| Crystal | Space group | Case | Theory | Remark | Result |
|---|---|---|---|---|---|
| wurtzite GaN | P63mc | antimony replacing nitrogen, charge +2, spin 1, about C1 symmetry, nucleus: Sb with 4 Ga at 2.44 to 2.55 Å, part of the defect and with the most spin | r2SCAN on HSE06 geometries | the ground state is unsure; the isotropic part lacks core polarization; in a test radical the isotropic part was over 25% off the all-electron value | isotropic ¹²¹Sb hyperfine coupling constant -184 MHz; axial component (A∥ − A_iso)/2 of the antimony-121 hyperfine tensor -198 MHz |
| short-circuited TiN(111)/Al0.67Sc0.33N(0001)/TiN(111) capacitor with a wurtzite film and Ti-terminated electrodes | - | 8 cation planes thick, ordered alloy with zigzag chains of the rarer cation, at +1% biaxial strain, rock-salt TiN strained to fit the film, abrupt single-domain model | r2SCAN+rVV10 | not checked against measurements | lower principal value of the electrode's lattice-mismatch strain when fitted to the film (positive if stretched) -4.7 %; principal strain ε_max of the electrode constrained to the film lattice (negative if compressive) -4.2 % |